Co (space group No. 194), randomly placed P atoms on Co sites, 12.0 per 100 lattice sites, begun with parallel moments, atoms at rest, averaged over directions
functional: LDA + Kubo-Greenwood on PBEsol geometries
remark: not checked against measurements
residual resistivity ρ_↑ of the spin channel parallel to the initial magnetic moments: 110 μΩ cm
ρ_0↓ (↓ = spin antiparallel to the starting moments): 210 μΩ cm

FeSi2 in the amorphous state, melt-quenched, begun with parallel moments, atoms at rest
functional: PBEsol + Kubo-Greenwood
remark: this method missed its lab check on glasses; the true value may be far higher, owing to localization; it may even be an insulator; such Si-rich glasses come out far too low; functionals differ widely on it; a learned potential made the glass
residual resistivity of one spin channel alone (spin parallel to the starting moments): 1600 μΩ cm
residual resistivity of one spin channel alone (spin antiparallel to the starting moments): 1600 μΩ cm

CoAl (space group No. 221), randomly placed Co atoms on Al sites, 6.1 per 100 lattice sites, or 12% of the Al sites, begun with parallel moments, atoms at rest, averaged over directions
functional: LDA + Kubo-Greenwood on PBEsol geometries
remark: not checked against measurements; the extrapolation to zero broadening is over 20% unsure
residual resistivity ρ_↑ of the spin channel parallel to the initial magnetic moments: 130 μΩ cm
ρ_0↓ (↓ = spin antiparallel to the starting moments): 410 μΩ cm